First-principles data

HSE06 hybrid DFT gives Cs2ScAlS4 [C2] a calculated minimum direct band gap of 4.00 eV and a ρ of 2.85 g/cc.

HSE06 hybrid DFT gives ZnInGaTe4 [I-4] a calculated minimum direct band gap of 1.79 eV.

r2SCAN meta-GGA gives SmPaO4 [I41/amd] (remark: 4f levels left out) a calculated minimum direct band gap of 3.35 eV.

HSE06 hybrid DFT gives PbTh2O4F2 [Pmmn] a calculated minimum direct band gap of 5.00 eV.

HSE06 hybrid DFT gives KWOF5 [I4mm] a calculated minimum direct band gap of 6.12 eV.

HSEsol gives LiCuO2 [C2/m] a calculated minimum direct band gap of 2.86 eV, a ρ of 4.72 g/cc and an energy relative to competing phases of 20 meV/atom.

r²SCANh gives NaGeO(AsO4) [C2/c] a calculated minimum direct band gap of 4.24 eV and a ρ of 4.75 g/cc.

HSE06 hybrid DFT gives TlCuZn2Te4 [I-42m] a calculated minimum direct band gap of 0.81 eV.